Simulation summary

bare (110) surface of rutile TiO2, reaction Ti(hfac)2* + Hhfac(g) → Ti(hfac)3* + H* (on O) at a top Ti atom (originally bonded to 5 O), 1.15 nm² surface cell by rev-vdW-DF2//r²SCAN+rVV10 (remark: not checked against measurements; a state may be metastable; crowded by its periodic images; sensitive to the slab's thickness) => ΔE of ligand uptake -0.44 eV